Computed values

Au_W in a-Ni₅₅W₄₅, mean over sites; PBEsol on r2SCAN geometries (remark: not checked against measurements; a learned potential made the glass; only 1 site gave a value; sites were chosen for an easy hop of the host's atom); solute–vacancy binding energy for an adjacent W vacancy (positive = attraction) 0.26 eV; jump barrier into an adjacent tungsten vacancy 0.37 eV
gaseous Mo(NtBu)2Me2, name: bis(tert-butylimido)dimethylmolybdenum; G0W0@ωB97X-D3(BJ)//ωB97X-D3(BJ) (remark: not checked against measurements); binding energy of the occupied level numbered 19 from the HOMO, degenerate sets counted once 22.3 eV; binding energy of the occupied level numbered 20 from the HOMO, degenerate sets counted once 22.6 eV; binding energy of the occupied level numbered 21 from the HOMO, degenerate sets counted once 26.5 eV
Si vacancy near the interface of pseudomorphic Si on Si₀.₇₅Ge₀.₂₅(001), 7.4 Å into the Si from interface 1, at a site bonded to 4 Si; HSE06 (remark: one site in one model; one charge is only metastable; this method missed its lab check); defect level (+1/0) above EV of silicon 0.11 eV; Ec − E(+1/0), Si 0.87 eV
single tantalum atom on the (0001) face of magnesium; RPBE (remark: the same calculation in r2SCAN+rVV10 missed its lab check on metal adatoms); adatom adsorption energy, E_ads = E(slab+atom) − E(slab) − E(atom) -2.496 eV
product complex of the gas-phase ligand exchange MoO2(acac)2 + SiH2I2 → MoO2(acac)I + SiH2IOC(CH3)(CHC(CH3)(O)), singlet; acac: acetylacetonate; ωB97M-V//ωB97X-D3(BJ) (remark: not checked against measurements); 298 K enthalpy referenced to the isolated reactants -50.1 kJ mol⁻¹
amorphous In-Ga-Zn-O (In:Ga:Zn = 2:3:1), O atom (bonded to 3 In; 3.58 Å from the defect) at an O vacancy holding one H (charge -1; as H on metal; the missing O was bonded to 2 In and 1 Ga; nearest metals In at 1.6 Å, Ga at 2.4 Å, In at 2.4 Å, Ga at 2.8 Å and Zn at 3.1 Å); LAK on r2SCAN geometries (remark: such values missed their lab check; a learned potential made the glass; metals trap two of the electrons, and in HSE06 such forms are almost never as stable as charge +1); ¹⁷O quadrupolar coupling constant C_Q 5.36 MHz
VN (vanadium nitride) [P-6m2], interstitial molybdenum (Moᵢ) diffusion; optB86b-vdW on r2SCAN geometries (remark: not checked against measurements); true interstitial energy above the ground-state configuration on a host lattice site 1.68 eV
reduced-density amorphous InGaZnO₄ (ρ = 4.75 g cm⁻³), In atom (neighbours O at 2.07, 2.10, 2.17, 2.17 and 2.41 Å; nearest metal Zn at 3.06 Å; 2.32 Å from the defect) at an O vacancy (charge +2; the missing O was bonded to 2 In and 1 Ga; nearest metals Ga at 2.1 Å, In at 2.3 Å, In at 3.2 Å, In at 3.2 Å and Zn at 4.0 Å); r2SCAN ΔSCF (remark: not checked against measurements; a learned potential made the glass; includes a lasting rearrangement of the glass; without the cell's charged background, about 0.2 eV higher per unit of positive charge); In 3d XPS binding energy shift vs. the mean over In atoms in the defect-free film 0.46 eV
bare ruthenium (0001) substrate, band of the antisymmetric C-H stretch of CH3 bonded to Si (2 modes per cell) at the reacting site before the step SiMe3* → SiMe2* + Me* (earlier: SiMe3(NMe2) dissociates at its bond to NMe2), 1.0 nm² cell; r2SCAN+rVV10 (remark: such values missed their lab check in r2SCAN+rVV10); lowest harmonic frequency in the band 3079 cm^-1; upper end of the band's harmonic frequency range 3106 cm^-1
H_i defect in amorphous In-W oxide, cation ratio In:W = 5:1, 165-atom sample no. 5; DD-PBE0 (remark: a learned potential made the glass; the activation energy is too high, to judge by measurements on In-Ga-Zn oxides); migration energy for long-range transport measured from the global-minimum site, charge state +1 1.09 eV
V_Si-H complex near the interface of SiO₂ on polar 4H-SiC faces, 0.7 Å into the 4H-SiC from interface 1, the Si face, (0001), of 4H-SiC against SiO2; r2SCAN (remark: one site in one model; a broken-symmetry spin state; the same calculation in HSE06 missed its lab check); -1/-2 CTL referenced to the 4H-SiC VBM 1.48 eV
amorphous In-Ga-Zn-O (In:Ga:Zn = 5:1:6), O atom (bonded to 2 In and 1 Zn; to 2 In and 2 Zn without the defect; 2.98 Å from the defect) at an O vacancy holding one H (charge +1; as H on metal; the missing O was bonded to 1 In and 2 Zn; nearest metals Zn at 1.9 Å, Zn at 2.0 Å, In at 2.3 Å, Zn at 2.8 Å and Zn at 3.1 Å); r2SCAN (remark: not checked against measurements; a learned potential made the glass; includes a lasting rearrangement of the glass; without the cell's charged background, about 0.2 eV higher per unit of positive charge; with the core hole its sign may differ); initial-state O 1s core-level shift (CLS) from the mean O binding energy in the defect-free film -0.31 eV; initial-state O 1s core-level binding energy shift relative to the same atom in the defect-free structure -0.11 eV